First-principles data

crystal  space group  method  result
Zn₈Fe₄La  No. 139  r2SCAN with spin–orbit coupling  magnetic anisotropy constant -0.61 MJ/m³; magnetic anisotropy energy -0.19 meV per magnetic atom
FeZr  No. 221  r2SCAN with spin–orbit coupling  magnetic anisotropy constant 0.26 MJ/m³; magnetic anisotropy energy 0.053 meV per magnetic atom
FeTi₅Sb₃  No. 193  r2SCAN with spin–orbit coupling  magnetic anisotropy constant 0.18 MJ/m³; magnetic anisotropy energy 0.18 meV per magnetic atom
GaFeZr  No. 74  r2SCAN with spin–orbit coupling  magnetic anisotropy constant 0.085 MJ/m³; magnetic anisotropy energy 0.025 meV per magnetic atom; magnetic anisotropy field 0.61 T; magnetic hardness parameter 0.93; bound on the energy product 25 kJ/m³
Cr₂Ba₂CsH₁₁  No. 139  r2SCAN with spin–orbit coupling  magnetic anisotropy constant -0.014 MJ/m³; magnetic anisotropy energy -0.011 meV per magnetic atom
TiFeAl2  P4/mmm  r2SCAN with spin–orbit coupling  magnetic anisotropy constant -0.38 MJ/m³; magnetic anisotropy energy -0.14 meV per magnetic atom
Co₅ZrB₂  No. 71  r2SCAN with spin–orbit coupling  magnetic anisotropy constant 0.65 MJ/m³; magnetic anisotropy energy 0.069 meV per magnetic atom; magnetic anisotropy field 2.0 T; magnetic hardness parameter 1.09; bound on the energy product 139 kJ/m³
AuPd₄  No. 71  r2SCAN with spin–orbit coupling  magnetic anisotropy constant 0.37 MJ/m³; magnetic anisotropy energy 0.045 meV per magnetic atom
Pt₂FeV₂  No. 12  r2SCAN with spin–orbit coupling  magnetic anisotropy constant 2.42 MJ/m³; magnetic anisotropy energy 0.35 meV per magnetic atom
Bi₂MnSc₆  No. 189  r2SCAN with spin–orbit coupling  magnetic anisotropy constant 0.17 MJ/m³; magnetic anisotropy energy 0.23 meV per magnetic atom
SnCo₄Sc₅  No. 123  r2SCAN with spin–orbit coupling  magnetic anisotropy constant -0.11 MJ/m³; magnetic anisotropy energy -0.028 meV per magnetic atom
Hf2Co2Ga  P4/mbm  r2SCAN with spin–orbit coupling  magnetic anisotropy constant 0.39 MJ/m³; magnetic anisotropy energy 0.095 meV per magnetic atom